Computed values

- CsLi2RbS2 in #99: LDA electron band mass 0.60 mₑ